First-principles data

trigonal Mn2Co3Zn [P-3m1] | DFT (PBEsol) | calculated band-gap energy 0.00 eV
V2Pt3S3Se7 [P3m1] | v2-sregTM | calculated band-gap energy 0.00 eV